Simulation summary

m-HfO2, Mo_Hf, net spin moment: 2 μB for charge -2, 1 μB for charge -3 by HSE06 (remark: one charge is never the lowest (negative U); such values missed their lab check) => ΔE_rel at q = -2, initial geometry q = -3 1.37 eV, S_HR in charge state -2, from the geometry of charge state -3 50, effective vibrational energy ħΩ of the charge -2 state along the -2/-3 configuration coordinate 23 meV, effective vibrational energy ħΩ of the charge -3 state along the -2/-3 configuration coordinate 26 meV
beta-Si3N4 (P63/m), Re on Si's site, net spin 1 μB at charge +2 and 2 μB at charge +1 by r2SCAN (remark: such values missed their lab check) => ΔE_rel at q = +2, initial geometry q = +1 0.69 eV, S_HR in charge state +2, from the geometry of charge state +1 16, effective vibrational energy ħΩ of the charge +2 state along the +2/+1 configuration coordinate 33 meV, ΔE_rel at q = +1, initial geometry q = +2 0.72 eV, S_HR in charge state +1, from the geometry of charge state +2 16, effective vibrational energy ħΩ of the charge +1 state along the +2/+1 configuration coordinate 35 meV
α-quartz SiO2 (P3221), Bi on Si's site, net spin 0 μB at charge +1 and 1 μB at charge 0 by r2SCAN (remark: such values missed their lab check) => ΔE_rel at q = +1, initial geometry q = 0 1.13 eV, S_HR in charge state +1, from the geometry of charge state 0 50, effective vibrational energy ħΩ of the charge +1 state along the +1/0 configuration coordinate 17 meV, ΔE_rel at q = 0, initial geometry q = +1 1.12 eV, S_HR in charge state 0, from the geometry of charge state +1 43, effective vibrational energy ħΩ of the charge 0 state along the +1/0 configuration coordinate 20 meV